Simulation summary

Calculations on the (11-20) GaAlAsSb surface (space group R3m) (4.2 Å film) with DFT (PBEsol) yield an electron affinity of 3.8 eV. Calculations on Se substituting for O (site 2 of 3) in Ba2Sc2O5 (space group Pbam) (1 in 20) with DFT (PBEsol) yield a calculated widest gap near the Fermi level of 2.290 eV and a calculated gap between filled and empty levels of 2.290 eV. Calculations on a neutral P vacancy (site 2 of 2) in Al7P4As3 (space group P1) (28-atom cell) with DFT (r2SCAN) yield a net spin moment of the cell of 0.999 μB and a largest spin moment on one atom of 0.052 μB. With MACE-MPA-0 (machine-learned potential), we obtain for the (10-10) Sc₂TiB₆ surface (space group P6/mmm) (9.3 Å film) a surface energy of 2.7 J/m². With r²SCAN+rVV10, we obtain for a neutral hydrogen interstitial (Hᵢ) in Ba₃Mg₂Al₇ (space group C2/m) (36-atom cell, from the pure elements) a formation energy of 0.0 eV. Calculations on the (0 1 0) TaV₅C₆ surface (space group C2/m) (4.4 Å film) with r²SCAN+D3(BJ) yield a work function of 4.4 eV. With DFT (r2SCAN), we obtain for YScVAsO8 (space group I-4m2) a shear modulus (Hill average) of 60.37 GPa, a Young's modulus (Hill average) of 159.4 GPa, an elastic constant C11 of 254.4 GPa, an elastic constant C12 of 54.92 GPa, an elastic constant C13 of 101.3 GPa and an elastic constant C33 of 334.2 GPa. Calculations on the (1 0 0) Pb₂OF₂ surface (space group P4₂/nmc) (8.2 Å film) with hybrid DFT (HSE06) yield a surface energy of 0.2 J/m². Calculations on Mg₃Sc₄Hf (space group P4/mmm) with PET-MAD-S 1.6 (machine-learned potential) yield an elastic constant C44 of 47.43 GPa, a Poisson's ratio (Hill average) of 0.301, a longitudinal speed of sound in a polycrystal of 4.716 km/s, a transverse speed of sound in a polycrystal of 2.518 km/s and an elastic Debye temperature of 291.9 K. With DFT (r2SCAN), we obtain for substitutional germanium on the aluminum site (Ge(Al)) (site 2 of 4) in In₃GaAl₄P₈ (space group P3m1) (1 in 12) (remark: doubtful) a net spin moment of the cell of 0.250 μB and a largest spin moment on one atom of 0.038 μB. With r²SCAN+SOC, we obtain for the (10-10) Sr₂LaTe₃ surface (space group P-3m1) (11.9 Å film) (remark: doubtful: it includes the strain energy of another functional's geometry) a surface energy of 0.8 J/m². With DFT (PBEsol), we obtain for substitutional arsenic on the silicon site (As(Si)) (5-fold site) in La₂Pt₄CuSi₃ (space group C222) (1 in 9) a density of states within about 0.4 eV of the Fermi level of 0.513 states/eV per atom.